ωB97X-D3(BJ) predicts that the reactant complex of the gas-phase protolysis Ni(dmap)2 + N2H4 → Ni(NH2NH)(dmap) + Hdmap (singlet; Hdmap: 1-dimethylamino-2-propanol, dmap: 1-dimethylamino-2-propoxide) has a Ni–O distance (bond broken in the reaction) of 1.85 angstrom, a Mayer bond order (MBO) of the Ni–O bond cleaved during the reaction of 1.13, a H–N distance (bond broken in the reaction) of 1.02 angstrom, a Mayer bond order (MBO) of the H–N bond cleaved during the reaction of 0.97, a Ni-N bond distance (bond that forms during the reaction) of 3.50 angstrom and a Mayer bond order of the Ni–N bond formed in the reaction of 0.00.
DFT (r2SCAN) gives the substitutional-interstitial Ni-O pair (Ni on the Ru site) in Ru (space group P6_3/mmc) (periodic simulation cell of 96 sites) a Ni–O interatomic distance (most energetically favourable geometry identified) of 1.75 angstrom.
ωB97X-D3(BJ) predicts that the gas-phase protolysis Ni(acac)2 + CH3CH(CH3)OH → Ni(CH3CH(CH3)O)(acac) + Hacac (Hacac: acetylacetone (enol), acac: acetylacetonate) (remark: a ground state's spin is unsure) has an internuclear separation of the reacting Ni–O bond in the first reactant of 1.93 angstrom, a BO_Mayer(Ni–O) of the reacting bond in reactant 1 of 1.03 and a q_Hirshfeld(Ni) in the first reactant of 0.42 e.
ωB97X-D3(BJ) predicts that an intermediate of the gas-phase ligand exchange Ni(acac)2 + AlH(CH3)2 → NiH(acac) + Al(acac)(CH3)2 (triplet, with both the old and the new bonds; acac: acetylacetonate) has a Ni–O distance (bond broken in the reaction) of 2.03 angstrom, a Mayer bond order (MBO) of the Ni–O bond cleaved during the reaction of 0.63, an Al–H distance (bond broken in the reaction) of 1.71 angstrom, a Mayer bond order (MBO) of the Al–H bond cleaved during the reaction of 0.56, a Ni-H bond distance (bond that forms during the reaction) of 1.73 angstrom and a Mayer bond order of the Ni–H bond formed in the reaction of 0.42.